We ran PBE0@PBE on a (1 0 0)-oriented B$_{2}$AlN$_{3}$ surface (No. 119) (5.4-Å-thick slab) and found that its calculated bandgap is 4.38 eV.